First-principles data

formula	symmetry	functional	result
Fm-3m BaTe(100) on top of Fd-3m Si(100), fit 3	-	r²SCAN+rVV10	minimum interfacial distance 2.64 Å; interface dipole potential -1.61 eV
Fm-3m Na2S(111) on P6_3/mmc MoSe2(0001)	-	r²SCAN+rVV10 with HSE06 band edges	Ev(film) - Ev(substrate) 0.449 eV; Ec(film) - Ec(substrate) 2.63 eV
Cr3Si-type AlMo3	-	DFT-r2SCAN	net magnetic moment μ 0.0 Bohr magnetons per atom
CaGa4O7	C2/c, No. 15	DFT-HSE06	minimum vertical separation between the two lowest conduction bands near the CBM (HSE06, up to 5 eV) 2.84 eV